DFT results

* single Cu adatom on bare C54-TiSi2(001): r2SCAN+rVV10 (remark: a lower site may have been missed; the thin slab distorts; the surface is metastable, as it has a lower form) nearest Si neighbor distance in the transition-state geometry of the most favorable hop 2.22 Å, saddle-point height over the outermost atom of the clean surface, lowest-energy hopping path 1.41 Å, Bader charge in the transition state (TS) of the easiest hop -0.48 e, abs(m_s) of the adatom from Hirshfeld partitioning, saddle point of the lowest-barrier hop 0.00 μB
* Al2O3/As-terminated GaAs(001), As atom (bonded to 1 As at 2.52 Å and 2 Ga at 2.52 to 2.55 Å; 1.5 Å from the defect's centre; 0.8 Å into the GaAs from the interface) at an As dangling bond (backed by two Ga) with added Cl (charge 0; 0.5 Å into the GaAs from the interface) in a stack: PBEsol ΔSCF on HSE06 geometries (remark: atoms' shifts narrowly missed their lab check; one small model of the interface; the passivant doesn't stay bonded at the defect; the defect has rebonded away from its first site) As 3d chemical shift relative to the same atom in the absence of the defect -0.01 eV, initial-state component of the As 3d CLS vs. the same atom in the defect-free cell 0.21 eV, final-state term of ΔE_B(As 3d) relative to the same atom in the defect-free model -0.22 eV
* amorphous In-Ga-Zn-O (In:Ga:Zn = 3:1:1), O atom (bonded to 3 In and 1 Zn at 1.97 to 2.22 Å), melt-quench model no. 8, without defects: HSE06 on r2SCAN geometries (remark: such values missed their lab check; a learned potential made the glass) ¹⁷O NMR quadrupolar coupling parameter C_Q 0.86 MHz
* Mo(CH2CHCH2)4 on Mo(110) with 9.1 preadsorbed O atoms per nm², slab cell with a surface area of 1.75 nm²: RPBE//rev-vdW-DF2 (remark: the same calculation in rev-vdW-DF2 missed its lab check on clean surfaces; it binds differently on the clean surface) adsorption energy penalty vs. the clean surface (positive = weaker binding) 0.75 eV
* adsorbate-free Re(0001) surface, ordered monolayer of the phosphonic acid C4H11O3P (R-PO(OH)2 → RPO3H* + ½ H2, R = butyl), molecules packed at 5.08 per nm², 1 to a cell: BEEF-vdW on rev-vdW-DF2 geometries (remark: not checked against measurements) average reaction energy per adsorbate (uncoated surface and gas as reference, negative = favourable) -1.85 eV, work function of the surface without the monolayer 5.22 eV
* c-indium(III) oxide, pair made of a N dopant on an O site and a Ge dopant on an In site, charge +3, C1 symmetry, local vibrational mode: the highest of 2, mainly a stretch of O-N: RPBE at r2SCAN's lattice (remark: its lab check passed, but had no case like this) harmonic vibrational wavenumber 1072 cm⁻¹
* gas-phase oxidative addition Rh(C2H4)2(acac) + HF -> RhH(C2H4)2(acac)F (acac = acetylacetonate), acac: acetylacetonate: ωB97X-D3(BJ) net charge on the Rh atom in reactant 1 by Hirshfeld partitioning 0.36 e, R_F–H (reacting bond in reactant 2) 0.93 Å, Mayer's bond order for the reacting fluorine-hydrogen bond in the second-listed reactant 0.97, charge on the fluorine centre in the second reactant by Hirshfeld partitioning -0.22 e
* reaction Cu(dmap)2* → Cu(CH3N(CH3)CH2C(CH3)O)(dmap)* + H* on Al-terminated θ-CuAl2(001) precovered with 16.4 H per nm², 1.83 nm² cell, dmap: 1-dimethylamino-2-propoxide: rev-vdW-DF2 (remark: this method missed its lab check on clean surfaces' barriers; the saddle has no imaginary mode on a rigid slab; the surface itself rearranges; the layer rearranges into a higher form than its reference, and a lower one may exist; may include a further rebuilding of the surface) transition-state energy referenced to the vapour-phase reactant -1.64 eV